Si₂H₆* → SiH₃SiH₂* + H* on Rh(211) precovered with 1.7 hfac nm⁻², 1.78 nm² cell, hfac: hexafluoroacetylacetonate by harmonic transition-state theory on RPBE//rev-vdW-DF2 (remark: the layer has a lower arrangement that the search missed; the search may have missed a lower arrangement of the layer; the saddle is mainly another motion than the bond's breaking) → log₁₀ of the reaction probability per gas-surface collision at 300 °C, without blocking by the layer -14.2
zinc blende GaP [F-43m, No. 216], defect pair of an O substitutional on P and a Zn substitutional on Ga (O_P–Zn_Ga), global-minimum configuration found for each charge state by HSE06 (remark: the pair may not be bound; not checked against measurements) → thermodynamic transition level ε(0/-2) relative to the valence band maximum at a hydrostatic volumetric strain of -1.5% 1.960 eV, thermodynamic transition level ε(0/-2) relative to the valence band maximum at a hydrostatic volumetric strain of +1.5% 1.975 eV, ε(0/-2) − E_VBM at -2% (001) biaxial strain, lowest-energy orientation 1.777 eV, ε(0/-2) − E_VBM at +2% (001) biaxial strain, lowest-energy orientation 1.794 eV, ε(0/-2) − E_VBM for the lowest-energy orientation under [110] uniaxial stress at -1% strain 1.897 eV, ε(0/-2) − E_VBM for the lowest-energy orientation under [110] uniaxial stress at +1% strain 1.906 eV
α-cristobalite SiO₂(101) with 4.9 single Si-OH groups per nm², reaction Hf-O-H* + ZrCl4 → Hf-O-ZrCl3* + HCl (next cycle's ligand exchange; following O-H* + HfCl4 → O-HfCl3* + HCl and then O-HfCl3* + H2O → O-HfCl2(OH)* + HCl and then O-HfCl2(OH)* + H2O → O-HfCl(OH)2* + HCl and then O-HfCl(OH)2* + H2O → O-Hf(OH)3* + HCl; the grafted Hf is bonded to one O and one OH of the surface), slab model with a 1.63 nm² lateral cell by rev-vdW-DF2//r²SCAN+rVV10 (remark: not checked against measurements) → adsorption energy before reaction, E(adsorbed) − E(separated) -1.63 eV
pristine copper (110) substrate, surface Cu atom (bonded to 2 H and 7 Cu; 0.2 Å above the adsorbate-free surface's top heavy atom) beside the adsorbed product of the step H2 → H* + H* (H2 dissociates at a bond to H), adsorbate coverage of 0.93 per nm² by r²SCAN ΔSCF on r²SCAN+rVV10 geometries (remark: the product may have lower forms) → Cu 2p3/2 binding energy (referenced to the Fermi level, calibrated to one measured line) 932.66 eV, XPS chemical shift of Cu 2p3/2 from the substrate component -0.14 eV, initial-state Cu 2p3/2 chemical shift referenced to the substrate signal -0.07 eV, ΔBE_final(Cu 2p3/2) vs. substrate peak -0.07 eV
Al(CH3CH(CH2)CH3)2(CH2CHCH2) adsorbed on Al-terminated Ni2Al3(10-11) by detailed balance with unit sticking on RPBE//rev-vdW-DF2 (remark: the same calculation in rev-vdW-DF2 missed its lab check on binding energies; some starts fell apart, so it may be short-lived) → desorption rate constant at 200 °C, log10(k/s⁻¹) 11.1, desorption rate constant at 300 °C, log10(k/s⁻¹) 12.6, desorption rate constant at 400 °C, log10(k/s⁻¹) 13.6
amorphous Ga₂O₃, O atom (neighbours Ga at 1.83 Å (which has 4 O), Ga at 1.92 Å (4 O), Ga at 1.98 Å (5 O); 1.82 Å from the defect) at an O vacancy (charge +2; the missing O was bonded to 3 Ga; nearest metals Ga at 2.0 Å, Ga at 2.2 Å, Ga at 2.6 Å, Ga at 3.1 Å and Ga at 3.4 Å) by r²SCAN with half a core hole (remark: such values missed their lab check; a learned potential made the glass) → O K-edge absorption onset shift relative to the same atom without the defect -0.04 eV, ΔE_centroid (O K-edge XAS, relative to the same atom without the defect) -0.08 eV
H interstitial in 4:1:1 (In:Ga:Sn) amorphous In-Ga-Sn oxide, model 6 (155 atoms/cell) by HSE06 + transition-state theory with r²SCAN prefactors (remark: a learned potential made the glass; the activation energy is too high, to judge by measurements on In-Ga-Zn oxides) → log10 of the defect diffusivity in cm²/s, charge +1, 100 °C -21.6, log10 of the defect diffusivity in cm²/s, charge +1, 200 °C -17.1, log10 of the defect diffusivity in cm²/s, charge +1, 300 °C -14.3, log10 of the defect diffusivity in cm²/s, charge +1, 400 °C -12.3
amorphous HfO₂ with 6.7 OH groups/nm², surface O atom (bonded to H and Hf, and to Zn of the adsorbate; donating an H bond to O; 0.1 Å below the adsorbate-free surface's top heavy atom) beside the adsorbed product of the step O-H* + ZnEt2 → O-ZnEt* + C2H6, adsorbate coverage of 0.84 per nm² by HSE06 ΔSCF on r²SCAN+rVV10 geometries (remark: its lab check passed, but had no case like this; one small patch, and a learned potential made the glass; the product may have lower forms) → BE(O 1s) relative to E_vac of the surface prior to adsorption (single-line experimental calibration) 535.70 eV, XPS chemical shift of O 1s from the substrate component 1.35 eV
pristine Ru(0001) slab, band of the antisymmetric C-H stretch of CH3 bonded to Ru and Si (2 modes per cell) at the reacting site before the step SiMe3* → SiMe2* + Me* (earlier: SiMe3(NMe2) dissociates at its bond to NMe2), computational cell 1.0 nm² in area by PBEsol → average interatomic distance in the bonds that stretch 1.103 Å
alpha-quartz GeO2 [P3121], B on Ge's site, charge -1, C2 symmetry by PBEsol at r²SCAN's lattice → average distance between the defect B atom and 4 neighboring O atoms 1.485 Å
In₂O₃(111) (bixbyite, clean surface), C atom (bonded to 3 H and N; 4.9 Å above the adsorbate-free surface's top heavy atom; one of 2 alike) of intact adsorbed Hf(NEtMe)4, adsorbate coverage of 0.56 per nm² by r²SCAN on r²SCAN+rVV10 geometries → ground-state partial charge on C from Bader analysis 0.37 e, C Bader charge (core-hole state, incl. hole charge) -0.74 e, number of electrons gained by the adsorbate on core-hole formation from Bader analysis, which overestimates the charge transfer 0.16, initial-state ΔBE(C 1s) range across like atoms (max − min) 0.26 eV
diamond-cubic Ge [Fd-3m, No. 227], defect pair of substitutional Ga and substitutional In (Ga_Ge–In_Ge), net spin moment: 1 μB for charge -1, 0 μB for charge -2 by DD-r²SCAN (remark: the pair isn't bound at some charges; such values missed their lab check) → vertical emission energy for recombination of a conduction band electron with the defect in charge state -1 0.18 eV, vertical valence-band-to-defect transition energy, initial charge -1 0.52 eV
beta-Si₃N₄, Fe substitutional on Si (Fe_Si), global-minimum configuration found for each charge state by HSE06 (remark: the supercell may bias an open shell's anisotropy; not checked against measurements) → gradient of formation energy against tensile biaxial strain, (001) plane, charge -1, p-type limit (E_F at VBM) -167 meV/%, dE_f/dε for uniaxial stress ∥ [100] (ε > 0 in tension, q = -1, E_F = E_VBM, min. over orientations) -71 meV/%, upper limit over orientations of the formation energy vs. tensile strain slope, uniaxial stress along [100], charge -1, Fermi energy at the valence band edge -21 meV/%
NF3 adsorbed on bare hexagonal La2O3(0001), coverage 0.83 per nm², intact by rev-vdW-DF2//r²SCAN+rVV10 (remark: not checked against measurements; at best metastable, as a reacted form is lower in r2SCAN+rVV10) → adsorption energy E_ads (negative = exothermic) -0.24 eV
reaction MoCp2Cl2(g) + H2O2(g) → Mo(s) + 5/3 CpH(g) + 5/3 CO(g) + 1/6 O2(g) + 2 HCl(g) by rev-vdW-DF2 (remark: this method missed its lab check, putting depositions too far uphill) → E_elec(products) − E_elec(reactants) 1.16 eV, reaction free energy ΔG(T = 200 °C, p_i = 1 bar for each gas) -1.89 eV, reaction free energy ΔG(T = 300 °C, p_i = 1 bar for each gas) -2.44 eV, reaction free energy ΔG(T = 400 °C, p_i = 1 bar for each gas) -2.98 eV
α-MoO3 [Pnma], interstitial P by DD-RSH-CAM (remark: this charge state isn't settled) → nearest-neighbour P–O distance, charge state +5 1.51 Å, nearest-neighbour P–O distance, charge state +2 1.53 Å, nearest-neighbour P–O distance, charge state 0 1.53 Å, nearest-neighbour P–O distance, charge state -3 1.53 Å
Nb [Im-3m], Au on Nb's site at the 1/2⟨111⟩ edge dislocation, Burgers vector 1/2⟨111⟩, line along ⟨112⟩, glide plane (110), one defect per 8.0 Å of line by r²SCAN on PBEsol geometries (remark: this method missed its lab check in other metals; only the best place tried, as it's hardly bound or is repelled) → binding energy to the dislocation (positive = attractive) 0.00 eV
an O vacancy in amorphous Ga-Zn oxide (Ga:Zn = 1:2), Fermi level at the conduction band minimum, against ½O2 by HSE06 (remark: a learned potential made the glass; not checked against measurements) → std. dev. of formation energy over sites, q = +2 0.60 eV
initially bare α-Al2O3(0001), after replacing 5.1 O per nm² by S, reaction O(surface) + 1/2 S2(g) → S(surface) + 1/2 O2(g), 1.37 nm² cell by RPBE//r²SCAN+rVV10 (remark: not checked against measurements; a rebuilt layer, which a real surface needn't reach) → integral reaction energy at this coverage, averaged from zero coverage 1.92 eV
free-standing Hf₀.₅Zr₀.₅O₂ slab (parent phase: polar orthorhombic Pca21, orientation: (010), cation layers: 6), polar axis c, Hf and Zr in alternate planes, 2×1 cell, bare, doped with 2 Y for Hf and 1 O vacancy per 53 Å² cell, dopants in the outermost cation layer by one-shot HSE06 on r²SCAN+rVV10 orbitals and geometries (remark: not checked against measurements; the k-mesh can miss a band edge) → depth of the valence band maximum below the vacuum level of the face near the dopants 7.18 eV, ionization energy at the surface far from the dopants 8.84 eV, electron affinity E_ea of the film face nearer the dopant atoms 2.29 eV, electron affinity of the far surface 3.96 eV, calculated band gap (counting any surface states) 4.88 eV
bare tetragonal SrTiO3(001), TiO2-ended, ordered monolayer of the sulfonic acid C6H6O3S (R-SO3H → RSO3* + H*, R = phenyl, H* on a surface anion), molecular coverage 2.2 nm⁻², 2 per periodic cell by optB88-vdW on rev-vdW-DF2 geometries (remark: not checked against measurements) → per-molecule reaction energy ΔE_r (from the uncoated surface and gaseous reactant, ΔE_r < 0 favorable) -3.19 eV
gaseous IrI(CO), name: carbonyliodoiridium by binary-encounter-Bethe (BEB) theory on Hartree-Fock orbitals with an ωB97M-V threshold (remark: not checked against measurements; a ground state's spin is unsure) → 10 eV total electron ionisation (EI) cross-section 0.438 Å², 12 eV total electron ionisation (EI) cross-section 1.50 Å²
pristine monoclinic ZrO₂(-111), surface Zr atom (bonded to 5 O, and to Cl of the adsorbate; 1.0 Å below the adsorbate-free surface's top heavy atom; one of 2 alike) beside the adsorbed product of the step SiCl3* → SiCl2* + Cl* (earlier: Si2Cl6 dissociates at its bond to SiCl3; SiCl3 = trichlorosilyl), adsorbate coverage of 0.75 per nm² by HSE06 ΔSCF on r²SCAN+rVV10 geometries (remark: its lab check passed, but had no case like this; the product may have lower forms; less sure for a transition metal in a compound) → XPS chemical shift of Zr 3d5/2 from the substrate component 0.32 eV
polar orthorhombic (Pca21) HfO2 with Sr on 6.25% of the cation sites and Ta on 12.5% of the cation sites, stress-free, one quasi-random Hf26Ta4Sr2O64 cell by LDA (remark: not checked against measurements) → arithmetic mean of the Voigt and Reuss bulk moduli 225 GPa, shear modulus (Voigt–Reuss–Hill average) 107 GPa
4H-SiC, defect pair of C on the Si site and a native C interstitial (C_Si–Cᵢ), 4H polytype, charge -1, spin 1/2, on the quasi-cubic site of Si, about Cs symmetry, nucleus: Si with 4 C at 1.83 to 1.89 Å, 2.67 Å from the atom with the most spin, mean of 2 alike by HSE06 (remark: the isotropic part lacks core polarization) → Fermi-contact hyperfine coupling a for silicon-29 -59.3 MHz, anisotropic ²⁹Si hyperfine constant b (A∥ = a + 2b) -4.07 MHz
SiCl₃N(CH₃)₂* fragmentation step giving N(CH₃)₂* + SiCl₃* on a CoSi₂(110) slab with an Co/Si mixed termination by harmonic transition-state theory on RPBE//rev-vdW-DF2 (remark: DFT didn't follow the whole path; the reactant is unbound in this method, so this means little) → log10(k_1/s⁻¹), forward step, T = 200 °C 2.0, log10(k_1/s⁻¹), forward step, T = 300 °C 3.7, log10(k_1/s⁻¹), forward step, T = 400 °C 4.9
amorphous SiO2 between W(110) electrodes with 1.8 more O per nm², interstitial O (1.2 Å outside the electrode's outer plane; nearest its centre are O at 0.0 Å, W at 2.0 Å and W at 2.1 Å) in a stack by PBEsol on r²SCAN geometries (remark: atoms' shifts narrowly missed their lab check; one small model of the interface; the stack has a lower, rebuilt form) → defect-induced initial-state W 4f core-level shift for one atom 2.0 Å from the defect center 0.13 eV, defect-induced ΔE_B(W 4f) (initial state, one atom 2.1 Å from the defect center, lower of 2 distinct values there) 0.27 eV, defect-induced chemical shift of the tungsten 4f binding energy (initial state, one atom, higher-valued of 2 environments at 2.1 Å from the defect centre) 0.36 eV, defect-induced initial-state O 1s core-level shift for one atom 2.8 Å from the defect center -0.14 eV, defect-induced initial-state O 1s core-level shift for one atom 2.9 Å from the defect center -0.17 eV, defect-induced initial-state O 1s core-level shift for one atom 3.0 Å from the defect center -0.10 eV
ZrO₂ in the antipolar Pbca structure, dual-substituted on the cation sublattice with 6.25% La and 6.25% Nb, epitaxial constraint: polar phase (001), biaxial strain +2%, orientation of lowest energy for this phase, 1 SQS, Zr₂₈La₂Nb₂O₆₄ by r²SCAN+rVV10 → effective coordination number of La 6.9, mean bond length around La 2.396 Å, effective coordination number of Zr 6.7, mean bond length around Zr 2.164 Å, effective coordination number of Nb 6.5, mean bond length around Nb 2.063 Å
vapor-phase oxidative addition (OA) step CuI + CH₄ → CuH(CH₃)I by transition-state theory with Eckart tunneling on CCSD(T)//ωB97X-D3(BJ) (remark: the same calculation in ωB97M-V missed its lab check on rates; a large T1 diagnostic; needs a change of spin, so may be far slower; may be far slower at low pressure; a path in another spin may be far faster; its basis overbinds saddles with such heavy atoms, so the barrier is probably too low) → log10 of the high-pressure-limit rate constant (cm³ molecule⁻¹ s⁻¹) for the triplet pathway at 100 °C -60.2, log10 of the high-pressure-limit rate constant (cm³ molecule⁻¹ s⁻¹) for the triplet pathway at 200 °C -49.7, log10 of the high-pressure-limit rate constant (cm³ molecule⁻¹ s⁻¹) for the triplet pathway at 300 °C -42.8, log10 of the high-pressure-limit rate constant (cm³ molecule⁻¹ s⁻¹) for the triplet pathway at 400 °C -37.9
Si(001)-(2×1), bare except at the reaction site, reaction SiHCl2* → SiCl2* + H* (decomposition of an adsorbed fragment; the group's H moves to a surface Si atom that is three or more bonds from its site, and its Si atom bonds to a surface Si atom that is bonded to its site) at neighbouring atoms of two dimers in one row (Si-SiHCl2 and Si-H), slab model with a 2.36 nm² lateral cell by r²SCAN+rVV10 (remark: the reference surface isn't in its lowest form; the reference surface relaxed to a lower form) → R(H-Si) in the transition-state geometry, new bond 1.85 Å, R(Si-Si) in the transition-state geometry, new bond 2.60 Å, R(Si-H) in the transition-state geometry, bond broken 1.80 Å, ν_i(TS), lower bound 623 cm-1
an extra Ni atom in amorphous In2O3, mean over cells' lowest sites by r²SCAN (remark: not checked against measurements; a learned potential made the glass; charge or spin leaves the guest in some cells; an electronic state is unsure; a charge between them is left out, as it didn't stay on the guest; inside a band) → (+2/−1) charge transition level above the VBM 1.51 eV
H interstitial in amorphous In-Ga-O (In:Ga = 1:5), model 3 (180 atoms/cell) by HSE06 + transition-state theory with r²SCAN prefactors (remark: a learned potential made the glass; the activation energy is too high, to judge by measurements) → log10 of the diffusion prefactor in cm²/s (charge +1, 100 to 400 °C) -0.8